Within r2SCAN+rVV10, the (001) surface of Ta3Zn2N (P4132) (3.5 Å film) is found to have a surface energy γ of 3.13 J/m2.